Simulation summary

1. 2×1-reconstructed clean Si(001), reaction SiH2Cl2(g) → SiHCl2* + H* (dissociative adsorption; SiHCl2 goes to the P atom and H to the Si atom) at the two atoms of one dimer (bare Si and bare P), 2.36 nm² cell: RPBE//r2SCAN+rVV10 (remark: r2SCAN+rVV10 missed its lab check on barriers; a lower path may exist) forward reaction barrier from the adsorbed state 0.46 eV, energy of the transition state above the separated reactants 0.67 eV, reverse barrier 1.40 eV, overall energy barrier (largest rise from any state to a later one) 0.67 eV
2. Cl-terminated Si(001)-(2×1), reaction BH3(g) + Cl* → BH2* + HCl(g) (exchange with a surface group; the two bonds swap partners) at a surface Ge atom next to Si, 2.36 nm² cell: HSE06-D3(BJ)//r2SCAN+rVV10 with a CCSD(T) cluster correction (remark: not checked against measurements) barrier height ΔE‡ referenced to the adsorbed reactant state 2.03 eV, ΔETS (vs. separated reactants) 1.81 eV, reverse barrier from the adsorbed products 1.77 eV, overall Ea (max. rise from any state to a later state, incl. desorption) 2.03 eV
3. bare anatase TiO2(101), reaction HfCl4 → HfCl3* + Cl* (dissociative adsorption), 1.16 nm² cell: rev-vdW-DF2//r2SCAN+rVV10 (remark: r2SCAN+rVV10 missed its lab check on barriers; a higher saddle may lie on the way) forward reaction barrier from the adsorbed state 0.84 eV, energy of the transition state above the separated reactants -1.25 eV, reverse barrier 0.28 eV
4. α-cristobalite SiO2(101) with single silanols (one OH per surface Si) at 4.9 per nm², reaction O-SiHCl2* + H2O → O-SiHCl(OH)* + HCl (co-reactant's ligand exchange; following O-H* + SiHCl3 → O-SiHCl2* + HCl; the grafted Si is bonded to one O of the surface), 1.63 nm² cell: rev-vdW-DF2//r2SCAN+rVV10 (remark: r2SCAN+rVV10 missed its lab check on barriers; the saddle covers only part of the step) forward reaction barrier from the adsorbed state 0.52 eV, energy of the transition state above the separated reactants -0.12 eV, reverse barrier from the adsorbed products 0.58 eV
5. 2×1-reconstructed Si(001) with all other surface sites terminated by Cl, reaction Si3H8(g) → Si2H5* + SiH3* (dissociative adsorption) at the two atoms of one dimer (bare Si and bare Si), 2.36 nm² cell: RPBE//r2SCAN+rVV10 (remark: r2SCAN+rVV10 missed its lab check on barriers) barrier height ΔE‡ referenced to the adsorbed reactant state 0.70 eV, ΔETS (vs. separated reactants) 1.04 eV, reverse barrier 2.36 eV, overall energy barrier (largest rise from any state to a subsequent one) 1.04 eV
6. amorphous HfO2 with 6.7 OH/nm², reaction SiMe2(tBu)(NMe2) → SiMe2(tBu)* + NMe2* (with further changes of bonds; SiMe2(tBu)(NMe2) = (tert-butyl)(dimethylamino)dimethylsilane), 1.19 nm² cell: ωB97M-V//r2SCAN+rVV10 (remark: r2SCAN+rVV10 missed its lab check on barriers; a lower path may exist; one patch of a glass that a learned potential made) transition-state energy relative to the adsorbed state 2.09 eV, saddle-point energy relative to the isolated reactants 0.86 eV
7. disordered RuO2 layer on Ru(0001), with 3.8 OH per nm² (a model of ruthenium's native oxide), reaction OH* + Hacac → acac* + H2O (Hacac = acetylacetone (enol)), 1.57 nm² cell: r2SCAN+rVV10 (remark: this method missed its lab check on barriers; an unconfirmed saddle; one patch of a glass that a learned potential made) transition-state energy relative to the adsorbed state 0.81 eV, saddle-point energy relative to the isolated reactants -0.61 eV
8. β-Si3N4(10-10) with a mixed termination of 4.5 NH2 nm⁻² and 4.5 NH nm⁻², etch step (*N)3Si(NH2) + HF(g) → (*N)3SiF + NH3(g) (HF replacing NH2), 1.32 nm² cell: RPBE//r2SCAN+rVV10 (remark: r2SCAN+rVV10 missed its lab check on barriers; a higher saddle may lie on the way; the saddle covers only a later part of the step) ΔE‡ relative to the adsorbed reactants 1.32 eV, ΔETS vs. isolated reactants 0.80 eV
9. TiN(111), with a full layer of NH in the places of the next N, reaction N-H* + TiCl4 → N-TiCl3* + HCl (first ligand exchange), 0.93 nm² cell: rev-vdW-DF2//r2SCAN+rVV10 (remark: r2SCAN+rVV10 missed its lab check on barriers; a higher saddle may lie on the way; a lower path may exist) forward reaction barrier from the adsorbed state 0.74 eV, energy of the transition state above the separated reactants -0.15 eV, reverse barrier from the adsorbed products 0.65 eV, effective energy barrier including the desorption step (largest climb from any state to any later state) 1.03 eV
10. ZnF2(110), ligand transfer F* + Si(CH3)4 → CH3* + SiF(CH3)3, which hands CH3 to a top Zn atom (originally bonded to 5 F), 1.65 nm² cell: rev-vdW-DF2//r2SCAN+rVV10 (remark: r2SCAN+rVV10 missed its lab check on barriers) intrinsic barrier from the adsorbed state 1.60 eV, ΔETS (relative to the separated reactants) 0.86 eV, reverse barrier from the adsorbed products 1.29 eV, overall activation barrier including product desorption (maximum energy increase from any state to a subsequent one) 1.60 eV
11. clean Cu(111) surface, reaction [C2H3O2]* + MoCl5 → Cl* + [C2H3O2]MoCl4* at a full inhibitor layer of acetic acid (bound by AcOH → C2H3O2* + ½ H2; 6.7 per nm²), 1.48 nm² cell: optB88-vdW//r2SCAN+rVV10 (remark: not checked against measurements; a higher saddle may lie on the way; an unconfirmed saddle; the adsorbed precursor is ionized, so this holds only at about one per cell) transition-state energy relative to the adsorbed state 1.20 eV
12. clean Pt(111) surface, reaction Mo(MeCp)(CO)2(NO) → Mo(MeCp)(CO)(NO)* + CO* (Mo(MeCp)(CO)2(NO) = dicarbonyl(methylcyclopentadienyl)(nitrosyl)molybdenum), 1.07 nm² cell: r2SCAN+rVV10 (remark: this method missed its lab check on barriers; a lower path may exist; its electronic state is in doubt) transition-state energy relative to the adsorbed state 0.18 eV, saddle-point energy relative to the isolated reactants -3.11 eV
13. amorphous InGaZnO4 with 6.9 OH/nm², reaction O-AlMe2* + H2O → O-AlMe(OH)* + CH4 (co-reactant's ligand exchange; following O-H* + AlMe3 → O-AlMe2* + CH4; the grafted Al is bonded to one O and one OH of the surface), 1.16 nm² cell: rev-vdW-DF2//r2SCAN+rVV10 (remark: r2SCAN+rVV10 missed its lab check on barriers; one patch of a glass that a learned potential made; other bonds change too; the barrier may be largely the molecule's release from another site) forward reaction barrier from the adsorbed state 0.84 eV, energy of the transition state above the separated reactants 0.06 eV, reverse barrier from the adsorbed products 1.01 eV
14. amorphous Ta2O5 with 4.7 OH/nm², reaction C5H13O3Si* + H2 → C5H14O3Si + H* at a full inhibitor layer of trimethoxy(propyl)silane (bound by Si(nPr)(OMe)3 + H* → SiC5H13O2* + CH4O; 1.6 per nm²), 1.27 nm² cell: optB88-vdW//r2SCAN+rVV10 (remark: r2SCAN+rVV10 missed its lab check on layers' densities and losses; one patch of a glass that a learned potential made; the slab has a lower form) transition-state energy relative to the adsorbed state 1.96 eV, saddle-point energy relative to the isolated reactants 1.86 eV, reaction energy with the products still adsorbed, referenced to the separated reactants 1.76 eV, reaction energy from the separated reactants to the separated products 3.28 eV, byproduct desorption energy, E_des 1.52 eV
15. otherwise clean germanium (001)-(2×1) surface, reaction BH* → B* + H* (decomposition of an adsorbed fragment; the group's H moves to a surface Ge atom that is bonded to its site) bridging neighbouring atoms of two dimers in one row (Ge and Ge), 2.56 nm² cell: rev-vdW-DF2//r2SCAN+rVV10 (remark: r2SCAN+rVV10 missed its lab check on barriers; a higher saddle may lie on the way; other bonds change too; the surface rearranged as it relaxed) activation energy barrier (Ea) 1.86 eV, reverse barrier 0.94 eV
16. amorphous phase of Hf2Si2O5N2, reaction Si-O + H2O → Si-OH + H-O of one molecule with one Si-O bond, at one 1.7 Å bond picked as typical, with the attacked Si bonded to 3 O and 1 N, and the leaving O to 2 Si and 1 Hf at angles of 121° and 127° to the bond: rev-vdW-DF2 on r2SCAN+rVV10 geometries (remark: barely checked against measurements; a learned potential made the glass; other bonds change too; probably about 0.2 eV too low, to judge by coupled cluster on molecules; the search is unsure in glasses with a metal; includes the molecule's move from another atom, where it may react more easily) activation energy relative to the molecule's lowest-energy state next to the bond 1.92 eV